DFT results

When Ag<sub>4</sub>Ba<sub>7</sub>Pd in Cm is calculated with r²SCAN, the C<sub>44</sub> is 5.8 GPa, the C<sub>55</sub> is 5.2 GPa, the C<sub>66</sub> is 12.9 GPa, the C<sub>15</sub> is -0.5 GPa, the C<sub>25</sub> is -0.3 GPa and the C<sub>35</sub> is 1.9 GPa. When SrHgBr4 in I41/a is calculated with HSE, the theoretical E<sub>g</sub>^dir is 3.33 eV, the bandgap calculated with spin–orbit coupling (SOC) is 3.17 eV and the theoretical minimum vertical band gap in the presence of SOC is 3.17 eV. When BLaMg in Cmcm is calculated with r²SCAN, the Re ε<sub>r</sub> at 633 nm wavelength is -8.3 and the imaginary part of the dielectric function at 633 nm is 15. When LaYSi in I4/mmm is calculated with r²SCAN, the net magnetization is 0.13 T and the spin polarization of the density of states at the Fermi level is 42 %. We ran r²SCAN on Ca<sub>2</sub>Ni<sub>3</sub>P<sub>4</sub>Zn in P-4m2 and found that its magnitude of e²qQ/h at the Zn site is 0.556 MHz and its highest nuclear quadrupole resonance frequency of zinc is 0.167 MHz. When Rh<sub>3</sub>W in P6<sub>3</sub>/mmc is calculated with r²SCAN, the absorptive part of the interband relative permittivity at 3 eV is 41 and the absorptive part of the interband relative permittivity at 5 eV is 10. We ran r²SCAN on CCuLa<sub>2</sub>Ni in P4/mmm and found that its absorptive part of the interband relative permittivity at 0.5 eV is 33, its absorptive part of the interband relative permittivity at 0.75 eV is 25, its absorptive part of the interband relative permittivity at 1 eV is 23, its absorptive part of the interband relative permittivity at 1.25 eV is 21, its absorptive part of the interband relative permittivity at 1.5 eV is 20 and its absorptive part of the interband relative permittivity at 2 eV is 14. We ran r²SCAN on InPSc<sub>2</sub> in R-3m and found that its Re ε<sub>r</sub> at 633 nm wavelength is 6.4 and its imaginary part of the dielectric function at 633 nm is 16.